First-principles data

## rutile germanium dioxide, nearest-neighbor Si_{Ge}–Sb_{Ge} pair, charge +1, C2v symmetry, atom: the defect's Si, with 6 O as neighbours
r2SCAN meta-GGA results
largest principal self-force constant with all other atoms frozen: 36.3 eV/Å²
middle eigenvalue of the on-site force-constant matrix with all other atoms held fixed: 25.4 eV/Å²
lowest eigenvalue of the single-atom Hessian (all other atoms frozen): 15.5 eV/Å²

## rhombohedral lanthanum aluminate (R-3c), nearest-neighbor V_{O}–Mg_{Al} pair, charge-state-specific ground-state geometry
HSE06 hybrid DFT results
remark: rough, as the host's stress is far from linear; not checked against measurements
change in defect formation energy at -1.5% volumetric strain under hydrostatic deformation, charge state -1, Fermi level at the VBM: 90 meV
change in defect formation energy at +1.5% volumetric strain under hydrostatic deformation, charge state -1, Fermi level at the VBM: -99 meV
strain-induced shift in formation energy under +2% in-plane biaxial strain on (001), q = -1, E_F = E_VBM: -326 meV
ΔE_form (-1% strain, uniaxial stress ∥ [100], q = -1, E_F at VBM, most stable orientation): -87 meV
ΔE_form (+1% strain, uniaxial stress ∥ [100], q = -1, E_F at VBM, most stable orientation): -100 meV

## O adatom on Ru(0001) already carrying 2.9 CH2CHCH2 species/nm², surface cell area 1.02 nm²
RPBE//rev-vdW-DF2 results
remark: the same calculation in rev-vdW-DF2 missed its lab check on clean surfaces
reaction energy of formation from gaseous H2O and gaseous H2: -0.27 eV
change in adsorption energy relative to the clean surface (positive = weaker binding): -0.09 eV

## a Si vacancy with added 2 H near the interface of HfO2 on Si(001), 3.1 Å into the Si from interface 1, the upper (001) face of Si against HfO2
r2SCAN meta-GGA results
remark: one site in one model; one charge is only metastable; the same calculation in HSE06 missed its lab check
+1/0 trap level above the silicon valence band edge: -0.29 eV
0/-1 trap level above the silicon valence band edge: 0.86 eV
-1/-2 trap level above the silicon valence band edge: 1.24 eV